Calculated properties

Crystal & Symmetry & System & Method & Result \\
\hline
TaWN$_2$ & No. 44 & - & DFT-PBE & lattice constant a 2.924 Å; lattice constant b 5.777 Å; lattice constant c 5.041 Å; density 15.32 g/cm³; mean distance to the nearest neighbour 2.206 Å; shortest distance from W to its first shell of neighbours 2.204 Å \\
Eu$_2$Y$_2$Rh$_9$Ge$_5$ & No. 166 & - & PBE+U & lattice constant a 5.655 Å; lattice constant c 34.59 Å \\
In3P2Sb & P3m1 & +2% biaxial strain in the (0001) plane & DFT-PBEsol & lattice constant a 4.378 Å; lattice constant c 10.44 Å; density 5.058 g/cm³; mean distance to the nearest neighbour 2.594 Å; shortest distance from P to its first shell of neighbours 2.537 Å; longest distance from P to its first shell of neighbours 2.632 Å \\
GaAlB2N4 & P3m1 & -4.5% biaxial strain in the (0001) plane & DFT-PBEsol & lattice constant a 2.727 Å; lattice constant c 19.20 Å; density 4.684 g/cm³; mean distance to the nearest neighbour 1.655 Å; shortest distance from Al to its first shell of neighbours 1.765 Å; longest distance from Al to its first shell of neighbours 1.889 Å \\